Computed values

rev-vdW-DF2 run on B–F bond scission in adsorbed BF on Mo(110) with a B precoverage of 23.2 × 10^14 cm⁻², 1.12 nm² cell (remark: the barrier may be too high, as the path starts above the reactants' lowest state) finished: transition-state B–F bond length for the bond being broken = 1.76 angstrom, ν‡ (magnitude of the imaginary frequency, fixed slab) = 235 cm^-1, net charge on the adsorbate at the saddle point (Bader partitioning) = -0.72 e, change in forward activation energy on including zero-point energy = -0.02 eV
rev-vdW-DF2 run on BF* → B* + F* on Ir(111) finished: transition-state B–F bond length for the bond being broken = 2.76 angstrom, ν‡ (magnitude of the imaginary frequency, fixed slab) = 58 cm^-1, net charge on the adsorbate at the saddle point (Bader partitioning) = -0.11 e, change in forward activation energy on including zero-point energy = -0.03 eV